KLiS2Zn (I-4m2) by PET-MAD-S 1.6 (machine-learned potential) → isotropic shear modulus μ (Hill approximation) 17.95 GPa, Young's modulus E in the Hill approximation 45.30 GPa, c11 85.96 GPa, c12 4.54 GPa, c13 12.72 GPa, c33 56.74 GPa